First-principles data

We ran r2SCAN+U on CsV(SO$_{4}$)$_{2}$ [P-3] (calculated at 300 K) and found that its lattice thermal conductivity κ$_{l}$ in the absence of isotopic disorder is 2.2 W m-1 K-1, its phonon thermal conductivity for a grain size of 100 nm is 1.8 W m-1 K-1, its thermal diffusivity α (lattice only) is 1.2 mm²/s and its heat-capacity-weighted anharmonic linewidth-to-frequency ratio in percent is 2.4.